Computed values

1. α-cristobalite SiO2(101) with 4.9 single silanols per nm², band of the antisymmetric Si-O stretch of O bonded to C and Si (mixed with the O-C stretch of CH3 bonded to O; one mode per cell) at the reacting site after the step O-H* + SiPh(OMe)3 → O-SiPh(OMe)2* + MeOH, 1.6 nm² cell: PBEsol (remark: such values missed their lab check in r2SCAN+rVV10; another conformer than in r2SCAN+rVV10; the product may have lower forms) harmonic wavenumber 782 cm-1